Computed values

| compound | symmetry | method | reflectance at 450 nm [%] | reflectance at 550 nm [%] | reflectance at 633 nm [%] | reflectance at 650 nm [%] |
|---|---|---|---|---|---|---|
| Mg₂Pd₅GeSi₂ | #127 | r2SCAN meta-GGA | 47 | 61 | 62 | 64 |